DFT results

Formula, System, Functional, Remark, Result
low-density SiO2 glass, "reaction Si-O + NH3 → Si-NH2 + H-O of one molecule with one Si-O bond, at one 1.61 Å bond picked as typical, with the attacked Si bonded to 4 O, and the leaving O to 2 Si at an angle of 146° to the bond", transition-state theory on r2SCAN+rVV10, "not checked against measurements; the glass is a bond-switching model; rough, as the saddle's unstable mode wasn't resolved; the starting state may be no true minimum; no tunnelling or back reaction", "decadic logarithm of the kinetic prefactor in s⁻¹ with the zero-point vibrational term at 25 °C 10.7; log10 of the reaction rate constant k in s⁻¹ at 400 °C, starting from the molecular precursor state beside the bond -5.5; decadic logarithm of the kinetic prefactor in s⁻¹ with the zero-point vibrational term at 400 °C 10.2; log10 of the reaction rate constant k in s⁻¹ at 900 °C, starting from the molecular precursor state beside the bond 1.0; decadic logarithm of the kinetic prefactor in s⁻¹ with the zero-point vibrational term at 900 °C 10.0"
"HfO2(-111) (monoclinic, hydroxylated, terminal OH 2.3/nm², bridging OH 2.3/nm²)", "those unreacted O-H bonds that were held in place (4 per cell) around the step O-H* + Ru(EtCp)(dmpd) → O-Ru(EtCp)* + Hdmpd (dmpd = 2,4-dimethylpentadienyl), 1.3 nm² cell", finite-field PBEsol, not checked against measurements; each bond is taken as a local mode, "sum of the infrared intensities of their stretching vibrations before the step, for light polarized along the surface normal 104 km/mol"